Q: What does r2SCAN on HSE06 geometries give for the W–Ba complex (W_Hf–Ba_Hf) in monoclinic hafnia (charge -1, spin 1/2, about C1 symmetry, nucleus: Hf with 7 O at 2.06 to 2.23 Å, 3.85 Å from the atom with the most spin)?
A: The local spin population from Voronoi analysis is 0.010 electrons.

Task: estimate the PBEsol on HSE06 geometries result for the Cl–B complex (Cl_C–B_Si) in 4H-silicon carbide (4H polytype, charge +1, spin 1/2, on the hexagonal site of C and the quasi-cubic site of Si, about C1 symmetry, nucleus: Si with 4 C at 1.87 to 1.90 Å, 3.14 Å from the atom with the most spin).
Answer: local spin population from Voronoi analysis 0.015 electrons